SiCl2I2 adsorbed on the Si-terminated TiSi(210) surface (b < c < a) by detailed balance with unit sticking on RPBE//rev-vdW-DF2 (remark: the same calculation in rev-vdW-DF2 missed its lab check on binding energies; an adsorbate has partly split; some starts fell apart, so it may be short-lived) -> log10 of the desorption rate constant in s⁻¹ at 200 °C 12.3, log10 of the desorption rate constant in s⁻¹ at 300 °C 13.1, log10 of the desorption rate constant in s⁻¹ at 400 °C 13.6